Q: What does r2SCAN on r2SCAN+rVV10 geometries give for an N atom (in C4H10N; bonded to 2 C, and to Si of the surface) of reacted SiH2(NEt2)2 (split into C4H12NSi (on O) and C4H10N (on Si)) on dried a-SiO<sub>2</sub> with strained, exposed Si atoms and 1.4 free OH groups per nm² (adsorbate coverage of 0.69 per nm²) (remark: one small patch, and a learned potential made the glass; the surface is metastable, as it has a lower form; other products may be lower)?
A: The Bader effective charge of nitrogen in the ground state is -1.60 e, the Bader charge on core-ionised N, counting the hole's positive charge is -1.35 e and the Bader electron gain ΔN of the adsorbate in response to core ionization (overestimates the transferred charge) is 0.17.

Task: estimate the PBE0-D3(BJ)//ωB97X-D3(BJ) result for the gas-phase dissociative ionization e⁻ + ZrH3(SH) → ZrH2(SH) + H⁺ + 2 e⁻ (remark: not checked against measurements).
Answer: thermodynamic energy threshold E<sub>thr</sub> at 0 K 16.55 eV

Q: What does r2SCAN+rVV10 on rescaled rev-vdW-DF2 geometries give for N_Si in NbSi<sub>2</sub>(10-12) (Si termination, depth 1.9 Å) (nitrogen relaxes away from the ideal site) (remark: the same calculation in rev-vdW-DF2 missed its lab check on pure metals)?
A: The N-on-Si defect formation energy E<sub>f</sub> (chemical potentials: gas-phase NH<sub>3</sub> − 3/2 H<sub>2</sub> for N, elemental solid for Si) is 2.14 eV and the segregation energy relative to the equivalent site 4.1 Å below the surface (negative if this site is favored) is -1.10 eV.

Q: What does harmonic transition-state theory on RPBE//rev-vdW-DF2 give for TiBr<sub>4</sub>(ads) → TiBr<sub>3</sub>(ads) + Br(ads) on TiSi<sub>2</sub>(111) (C54 phase, Si termination, Si precoverage 8.8 nm⁻²) (surface cell area 1.36 nm²) (remark: may be too fast, as any rise to the separated fragments isn't counted)?
A: The log₁₀ of the surface reaction probability per collision from the gas phase at 300 °C is -11.9.

Task: estimate the ωB97M-V//ωB97X-D3(BJ) result for the Ru(CO)<sub>4</sub> + Br⁺ + 2e⁻ channel in the electron ionization of gas-phase RuBr(CO)<sub>4</sub> (remark: not checked against measurements).
Answer: thermodynamic energy threshold E<sub>thr</sub> at 0 K 14.13 eV

Q: What does DFT-r2SCAN give for substitutional Sc on the Hf site (ScHf) in monoclinic hafnium dioxide (space group P2<sub>1</sub>/c, No. 14) (in the q = -1 charge state)?
A: The Bader charge on a single Hf atom at 3.6 Å from the defect centre is 2.64 e and the Bader charge on a single O atom at 3.6 Å from the defect centre is -1.29 e.

Q: What does rev-vdW-DF2 give for *CHCHCHCCHO + *O → *CCHCHCCHO + *OH on Ir(111) (remark: this method missed its lab check)?
A: The barrier height from the separately adsorbed reactants is 1.46 eV.

Task: estimate the rev-vdW-DF2 result for *MoO<sub>2</sub>I → *MoO<sub>2</sub> + *I on Mo<sub>3</sub>Si(110) (Si-terminated) (remark: the saddle is mainly another motion than the bond's breaking).
Answer: Mo-I bond length in the transition state (breaking bond) 3.05 Å, magnitude of the imaginary vibrational wavenumber at the saddle point, slab kept rigid 79 cm-1, transition-state net Bader charge of the adsorbate -1.87 e and E<sub>ZPE</sub>(TS) − E<sub>ZPE</sub>(IS) -0.02 eV

Q: What does HSE06 ΔSCF on r2SCAN geometries give for an O atom (neighbours Ga at 1.85 Å (which has 4 O), Ga at 1.94 Å (5 O), Ga at 2.01 Å (5 O)) in amorphous Ga-Zn oxide (Ga:Zn = 1:1) (defect-free, quenched sample 2) (remark: not checked against measurements; a learned potential made the glass)?
A: The O 1s XPS binding energy shift vs. the mean over O atoms in the defect-free film is 0.00 eV.

Task: estimate the a collision-limit estimate on CCSD(T)//PBE0-D3(BJ) result for the gas-phase reaction ZrBr4 → ZrBr3 + Br (remark: not checked against measurements).
Answer: log10 of an upper bound on the high-pressure rate constant in s⁻¹ at 200 °C -27.3, log10 of an upper bound on the high-pressure rate constant in s⁻¹ at 300 °C -19.5 and log10 of an upper bound on the high-pressure rate constant in s⁻¹ at 400 °C -14.0

Q: What does r2SCAN+rVV10 give for 1,3-diisopropylimidazol-2-ylidene adsorbed on amorphous Al<sub>2</sub>O<sub>3</sub> film surface with an areal OH density of 7.2/nm² (2.22 nm² supercell) (remark: one patch of a glass that a learned potential made; the slab has a lower form)?
A: The shift in the slab cell's dipole moment caused by adsorption (positive end towards vacuum counted as positive) is 0.95 e Å, the zero-point energy (ZPE) contribution to the adsorption energy is 0.10 eV and the entropy of adsorption in the harmonic approximation at 250 °C and 1 bar is -210 J/(mol K).

Q: What does optB88-vdW//rev-vdW-DF2 give for HCN on MnP-type RhSi(011), Si-terminated, in the b < a < c axis setting (remark: the same calculation in rev-vdW-DF2 missed its lab check)?
A: The adsorption energy (negative values indicate binding) is -1.00 eV and the formation energy (gas-phase references: CH<sub>4</sub>, NH<sub>3</sub>, H<sub>2</sub>) is 2.09 eV.

Task: estimate the DFT-HSE06 result for Hf2Pt3 (space group I4/mmm) (r2SCAN structure) (remark: the lattice has imaginary phonons at 295 K in one or more functionals).
Answer: mean Fermi velocity v<sub>F</sub> 7.61 ×10⁵ m/s

Q: What does rev-vdW-DF2//r2SCAN+rVV10 give for the reaction Ru(acac)2(CO)2 → Ru(acac)(CO)2* + acac* (Ru(acac)2(CO)2 = bis(acetylacetonato)dicarbonylruthenium) on clean W(110) (1.48 nm² supercell) (remark: r2SCAN+rVV10 missed its lab check on barriers; crowded by its periodic images; the adsorbed molecule has a nearly broken bond; the saddle covers only part of the step)?
A: The barrier height measured from the adsorbed state is -0.02 eV.

Task: estimate the DFT-r2SCAN result for a Ga atom (bonded to 4 O; 2.65 Å from the defect) at an O vacancy (charge 0; the missing O was bonded to 1 In, 1 Ga and 2 Zn; nearest metals In at 1.5 Å, Zn at 2.2 Å, Zn at 2.3 Å, Ga at 2.7 Å and Zn at 3.5 Å) in amorphous In-Ga-Zn oxide (In:Ga:Zn = 1:1:2) (remark: not checked against measurements; a learned potential made the glass; with the core hole its sign may differ).
Answer: Ga 1s XPS binding energy shift (initial-state approximation) referenced to the mean of all Ga sites in the defect-free film 0.18 eV and Ga 1s binding energy shift without final-state effects, relative to the same atom in the absence of the defect -0.20 eV

Q: What does DFT-r2SCAN give for Ge on Mg's site in MgO (space group Fm-3m) (charge +2)?
A: The isotropic on-site force constant of Ge is 27.5 eV/Å².